Simulation summary

With GGA-PBE, we obtain for the (100) face of tetragonal Bi₂O₂Se (I4/mmm) (thickness t = 3.9 Å) an average nearest-neighbor distance ⟨dNN⟩ of 2.289 Å, a height difference between the highest and lowest nuclei in the film of 1.982 Å and a smallest interatomic separation of 2.117 Å.
Calculations on the (100) face of orthorhombic Zn₃S₂Se (Imm2) (thickness t = 9.6 Å) with GGA-PBEsol yield an average nearest-neighbor distance ⟨dNN⟩ of 2.301 Å, a height difference between the highest and lowest nuclei in the film of 8.221 Å and a smallest interatomic separation of 2.245 Å.
Calculations on the (10-10) face of trigonal Ti₃CN₂ (P-3m1) (thickness t = 7.9 Å) with GGA-PBE yield an average nearest-neighbor distance ⟨dNN⟩ of 1.986 Å, a height difference between the highest and lowest nuclei in the film of 6.606 Å and a smallest interatomic separation of 1.895 Å.
Calculations on the (110) surface of TaNb (Pm-3m) (7.0 Å film) with GGA-PBEsol yield an average nearest-neighbor distance ⟨dNN⟩ of 2.778 Å, a height difference between the highest and lowest nuclei in the film of 4.564 Å and a smallest interatomic separation of 2.746 Å.
Calculations on the (100) surface of CoFe (Cmmm) (8.4 Å film) with GGA-PBEsol yield an average nearest-neighbor distance ⟨dNN⟩ of 2.362 Å, a height difference between the highest and lowest nuclei in the film of 6.905 Å and a smallest interatomic separation of 2.333 Å.
With PBE+D3(BJ), we obtain for a freestanding sheet of rhombohedral InSbSeTe₂ (R3m) (number of layers: 3) an average nearest-neighbor distance ⟨dNN⟩ of 2.903 Å, a thickness t measured between outermost atomic centres of 25.90 Å and an avg. interlayer spacing of 9.495 Å.
With GGA-PBE, we obtain for the (010) surface of CaZn3Se4 (Amm2) (15.2 Å film) an average nearest-neighbor distance ⟨dNN⟩ of 2.459 Å, a height difference between the highest and lowest nuclei in the film of 14.00 Å and a smallest interatomic separation of 2.341 Å.
With PBE+D3(BJ), we obtain for a freestanding sheet of trigonal TiS₂ (P-3m1) (number of layers: 5) an average nearest-neighbor distance ⟨dNN⟩ of 2.412 Å, a thickness t measured between outermost atomic centres of 25.14 Å and an avg. interlayer spacing of 5.567 Å.
With r²SCAN, we obtain for the (010) face of orthorhombic AlGa₂As₃ (Imm2) (thickness t = 12.1 Å) an average nearest-neighbor distance ⟨dNN⟩ of 2.435 Å, a height difference between the highest and lowest nuclei in the film of 10.48 Å and a smallest interatomic separation of 2.420 Å.
Calculations on the (100) surface of Cu2TlSe2 (I4/mmm) (3.8 Å film) with GGA-PBEsol yield an average nearest-neighbor distance ⟨dNN⟩ of 2.454 Å, a height difference between the highest and lowest nuclei in the film of 2.685 Å and a smallest interatomic separation of 2.264 Å.
With GGA-PBEsol, we obtain for a film with its surfaces parallel to the (0001) planes of Co (about 10 Å thick, with palladium in place of the outermost cobalt) an average nearest-neighbor distance ⟨dNN⟩ of 2.446 Å, a thickness t measured between outermost atomic centres of 8.436 Å and a first-neighbor distance from a substitutional site to the film's host atoms of 2.639 Å.
Calculations on the (11-20) face of trigonal Al₂AsSb (P3m1) (thickness t = 10.4 Å) with GGA-PBEsol yield an average nearest-neighbor distance ⟨dNN⟩ of 2.496 Å, a height difference between the highest and lowest nuclei in the film of 9.198 Å and a smallest interatomic separation of 2.413 Å.